| crystal | case | theory | remark | adsorbate binding energy Eb (more negative = stronger binding) [eV] |
|---|---|---|---|---|
| HNMe2 adsorbed on bare β-Ga2O3(010) | adsorbed without dissociation, 0.73/nm² | ωB97M-V//r2SCAN+rVV10 | the surface is metastable, as it has a lower form | -2.32 |
| SiMe3(NMe2) adsorbed on amorphous HfO2 with 6.7 OH per nm² | coverage 0.84 per nm², intact | RPA+rSE@PBEsol//r2SCAN+rVV10 | not checked against measurements; one small patch, and a learned potential made the glass | -1.21 |